CdHgMn2S4 (space group P3m1), on the lattice of CdHgZn2S4
functional: HSE06
net spin moment: 1.25 μ_B/atom

rhombohedral Co$_{9}$WTa$_{2}$ (space group R3m)
functional: MACE-MPA-0 (machine-learned potential)
remark: without LO-TO splitting
highest phonon wavenumber at q = 0 (without LO–TO splitting): 280 cm^-1